Simulation summary

compound	space group	system	functional	remark	shortest Al–O bond length at peak stress among bonds present in the unstrained crystal [Å]	max. Al-O interatomic distance at max. stress (zero-strain neighbor list) [Å]
rhombohedral alumina	R-3c, no. 167	corundum crystal structure, unconfined compression parallel to [0001], other σij = 0	r2SCAN	past the first instability in r2SCAN	1.87	1.92